First-principles data

According to r2SCAN, a neutral vacancy on the boron sublattice (V(B)) (next to 2 B, 1 Co and 7 Fe) in Co3Fe5B4 (space group Cm, no. 8) (36-atom supercell) has an electronic density of states near the Fermi level (within about 0.4 eV) of 0.553 states/eV per atom, a spin polarisation of the electronic states near the Fermi level of -48.77 %, a total spin magnetic moment of the cell of 48.31 μB and a max. atomic spin moment ms of 2.769 μB.
According to PBEsol, a vanadium-for-titanium substitution in AlPtCoTi (space group I-4m2, no. 119) (substituted fraction x = 1/8) has an electronic density of states near the Fermi level (within about 0.4 eV) of 0.643 states/eV per atom, a spin polarisation of the electronic states near the Fermi level of 8.71 %, a total spin magnetic moment of the cell of 1.089 μB and a max. atomic spin moment ms of 0.819 μB.
According to PBEsol, Na substituting for Ca (next to 4 Au and 3 Pt) in Ca2PtAu (space group Amm2) (1 in 12) has an electronic density of states near the Fermi level (within about 0.4 eV) of 0.352 states/eV per atom.
According to HISS, Al3AuPt2Zr3 (space group P31m, no. 157) has an electronic density of states near the Fermi level (within about 0.4 eV) of 0.360 states/eV per atom.
According to r2SCAN+D3(BJ), a neutral vacancy on the barium sublattice (V(Ba)) in Ag4Mg2Ba (space group I4/mmm, no. 139) (28-atom supercell) has an electronic density of states near the Fermi level (within about 0.4 eV) of 0.342 states/eV per atom.
At the BEEF-vdW level, ζ′-SnAu5 (remark: doubtful: the k-mesh, or the interpolation on it, may be too coarse) shows an electronic density of states near the Fermi level (within about 0.4 eV) of 0.263 states/eV per atom.
At the LDA level, CdO (space group Fm-3m) (remark: doubtful: the average over energy may be far from the value at the Fermi level itself, and can even change the other way) shows an electronic density of states near the Fermi level (within about 0.4 eV) of 0.283 states/eV per atom.
At the PBEsol level, a neutral B interstitial in Zr4CuC2 (space group Cmcm) (28-atom cell) shows an electronic density of states near the Fermi level (within about 0.4 eV) of 0.600 states/eV per atom.
According to HISS, Y3Ag2Si4 (space group C2/m) has an electronic density of states near the Fermi level (within about 0.4 eV) of 0.279 states/eV per atom.
At the r2SCAN level, SnPbTi4 (space group Amm2, no. 38) shows an electronic density of states near the Fermi level (within about 0.4 eV) of 0.848 states/eV per atom.
At the PBEsol level, a neutral vacancy on the indium sublattice (V(In)) (6-fold site) in In5MgSe8 (space group I-4m2, no. 119) (28-atom supercell) (remark: doubtful: it relaxed to a cell whose proportions differ from the given one's by over 8%) shows an electronic density of states near the Fermi level (within about 0.4 eV) of 0.437 states/eV per atom.
According to PBEsol, a neutral vacancy on the nitrogen sublattice (V(N)) (next to 1 Cr and 5 Nb) in RuCrNb2N2 (space group P4mm, no. 99) (24-atom supercell) has an electronic density of states near the Fermi level (within about 0.4 eV) of 0.733 states/eV per atom, a spin polarisation of the electronic states near the Fermi level of 2.66 %, a total spin magnetic moment of the cell of 1.416 μB and a max. atomic spin moment ms of 0.999 μB.